Compound & Symmetry & Case & Functional & Remark & ⁹¹Zr anisotropic hyperfine coupling constant b (A∥ = a + 2b) [MHz] \\
\hline
monoclinic O$_2$Zr & #14 & Cl–Sc defect pair ($\mathrm{Cl_{O}}$–$\mathrm{Sc_{Zr}}$), charge -1, spin 1/2, on the O site with 3 Zr at a mean 2.09 Å, about C1 symmetry, nucleus: Zr with 6 O at 2.11 to 2.28 Å and 1 Cl at 2.44 Å, with the most spin & HSE & hardly checked against measurements for such a metal; the orbital term is left out, and may be large; the isotropic part lacks core polarization & -10.8 \\
HfO$_4$Zr & #7 & Al–N defect pair ($\mathrm{Al_{Hf}}$–$\mathrm{N_{O}}$), polar orthorhombic phase, Hf and Zr in alternate (001) planes, charge +3, spin 1/2, on the O site with 2 Hf and 1 Zr at a mean 2.11 Å, about C1 symmetry, nucleus: Zr with 7 O at 2.05 to 2.32 Å, 3.11 Å from the atom with the most spin & DD-PBE0 on HSE06 geometries & the isotropic part lacks core polarization & -3.21 \\